{"compound": "MnB2GeO6", "space_group": "R-3", "system": "Si substituting for B (SiB), 1 out of 8", "method": "MS-PBEl", "remark": "doubtful: it includes the strain energy of another functional's geometry", "substitution energy [eV]": 1.72}
{"compound": "YbCuSb", "space_group": "P63/mmc", "system": "Zn substituting for Cu (ZnCu), 1 out of 8", "method": "MACE-MPA-0 (machine-learned potential)", "substitution energy [eV]": 0.16}
{"compound": "Ru3PtAl4", "space_group": "Pmmm", "system": "Cd substituting for Al (CdAl) (next to 6 Al and 8 Ru), 1 out of 16", "method": "HSE06", "substitution energy [eV]": 3.33}
{"compound": "CdSiP2 chalcopyrite", "system": "Sb substituting for Si (SbSi), 1 out of 8", "method": "HSE06", "remark": "doubtful: it includes the strain energy of another functional's geometry", "substitution energy [eV]": 2.42}
{"compound": "A15 V3Co", "system": "Al substituting for vanadium (Al_V), 1 out of 24", "method": "PET-MAD-S 1.6 (machine-learned potential)", "substitution energy [eV]": 0.18}
{"compound": "Cs2Li2TiO4", "space_group": "P-1", "system": "N substituting for O (NO) (site 2 of 4), 1 out of 16", "method": "MS0", "remark": "doubtful: it includes the strain energy of another functional's geometry", "substitution energy [eV]": 5.21}
{"compound": "CaNi3Si2", "space_group": "P6/mmm", "system": "Zn substituting for Si (ZnSi), 1 out of 12", "method": "BEEF-vdW", "remark": "doubtful: it includes the strain energy of another functional's geometry", "substitution energy [eV]": 0.69}
{"compound": "NH4At", "space_group": "P-43m", "system": "As substituting for N (AsN), 1 out of 8", "method": "PBEsol", "substitution energy [eV]": 3.21}
{"compound": "Ni2GeO4", "space_group": "Fd-3m", "system": "Sc substituting for Ni (ScNi), 1 out of 8", "method": "PBEsol", "substitution energy [eV]": -6.17}
{"compound": "GaB2P3", "space_group": "P3m1", "system": "Zn substituting for Ga (ZnGa) (site 1 of 2), 1 out of 8", "method": "HSE06", "remark": "doubtful: it includes the strain energy of another functional's geometry", "substitution energy [eV]": 0.09}
{"compound": "ordered In0.5Ga0.5N", "space_group": "Pm", "system": "Si substituting for Ga (SiGa) (site 2 of 3), 1 out of 6", "method": "r2SCAN", "substitution energy [eV]": -0.54}
{"compound": "chalcopyrite CuGaS2", "space_group": "I-42d", "system": "Ge substituting for Ga (GeGa), 1 out of 8", "method": "optB86b-vdW", "remark": "doubtful: it includes the strain energy of another functional's geometry", "substitution energy [eV]": 1.77}
{"compound": "B2 RuAl", "system": "Mo substituting for Ru (MoRu), 1 out of 16", "method": "optB88-vdW", "remark": "doubtful: it includes the strain energy of another functional's geometry", "substitution energy [eV]": 1.13}
{"compound": "IrIn6", "space_group": "P4/mmm", "system": "Cd substituting for In (CdIn) (site 1 of 3), 1 out of 24", "method": "r2SCAN+SOC", "remark": "doubtful: it includes the strain energy of another functional's geometry", "substitution energy [eV]": 0.04}
{"compound": "CdAs2", "space_group": "I4122", "system": "Hf substituting for Cd (HfCd), 1 out of 8", "method": "HSE06", "remark": "doubtful: it includes the strain energy of another functional's geometry", "substitution energy [eV]": 1.10}
{"compound": "CsHg2InSe4", "space_group": "I222", "system": "S substituting for Se, 1 in 16", "method": "LDA", "remark": "doubtful: it includes the strain energy of another functional's geometry", "substitution energy [eV]": -0.23}